First-principles data

VV⁰ in 3C-SiC with cap Ge and back Sn+Sn at (+1.2, −1, +0.5)% strain by VASP (PBE) => D 1472 MHz, isotropic hyperfine coupling of ¹³C at C1 70.0 MHz, ¹³C anisotropic hyperfine parameter b (C1 site) 19.2 MHz
NV⁻ in diamond with side Si by our DFT code (PBE, 216 sites) => D 2366 MHz, E 247 MHz, isotropic hyperfine coupling of ¹³C at C1 131 MHz, ¹³C anisotropic hyperfine parameter b (C1 site) 19.2 MHz